Calculated properties

Task: estimate the rev-vdW-DF2 result for monoclinic Ti$_{2}$Pt$_{2}$Se$_{5}$Te$_{3}$ (#6).
Answer: density of states within about 0.4 eV of the Fermi energy 0.315 states/eV per atom

Task: estimate the mTASK result for rhombohedral Co$_{2}$Al$_{5}$ (#166) (spins alternating (11-20) planes).
Answer: density of states within about 0.4 eV of the Fermi energy 0.401 states/eV per atom and maximum spin magnetic moment on a single atom 1.197 Bohr magnetons

Task: estimate the DFT-r2SCAN result for trigonal Nb$_{3}$Mn$_{5}$Co$_{3}$Zn (#156) (-0.75% uniaxial strain along [0001]) (remark: doubtful).
Answer: density of states within about 0.4 eV of the Fermi energy 0.975 states/eV per atom, spin polarisation near the Fermi level -12.05 % and maximum spin magnetic moment on a single atom 2.402 Bohr magnetons

Q: What does DFT-PBEsol give for monoclinic La$_{6}$Sb$_{3}$PSe$_{2}$ (#12) (on the lattice of La6As3PSe2)?
A: The density of states within about 0.4 eV of the Fermi energy is 0.347 states/eV per atom, the isotropic shear modulus μ (Hill approximation) is 41.41 GPa, the Hill Young's modulus E$_{H}$ is 108.3 GPa, the Poisson's ratio from the Hill-averaged bulk and shear moduli is 0.307, the polycrystalline longitudinal sound velocity is 4.645 km s⁻¹ and the polycrystalline shear wave velocity is 2.449 km s⁻¹.